Computed values

crystal; space group; method; ρ × λ parallel to the c axis [10⁻¹⁶ Ω m²]
rhombohedral hafnium niobium nitride (Hf2NbN2); R3m; r2SCAN; 23.57
tetragonal Zr4ZnGa intermetallic; I422; r2SCAN; 10.39